amorphous-phase InGaZnO4, O atom (neighbours In at 2.10 Å (which has 5 O), In at 2.12 Å (5 O), In at 2.13 Å (5 O); 2.85 Å from the defect) at an O vacancy (charge +2; the missing O was bonded to 1 In, 1 Ga and 1 Zn; nearest metals Zn at 2.3 Å, In at 2.6 Å, Ga at 2.7 Å, Zn at 3.2 Å and In at 3.4 Å) | LAK with a full core hole on r2SCAN geometries (remark: such values missed their lab check; a learned potential made the glass) | shift of the onset of the O K-edge absorption (relative to the same atom without the defect) -0.03 eV | shift of the centroid of the O K-edge absorption (relative to the same atom without the defect) 0.07 eV